Computed values

According to r²SCAN+rVV10, titanium monosilicide (001) (FeB structure) with a tin (100) overlayer has an ideal work of separation (W_sep) of 1.64 J m⁻², a min(W_sep, 2γ_metal) of 1.19 J m⁻², a contact angle of 0 ° and an interfacial distance of 2.07 angstrom.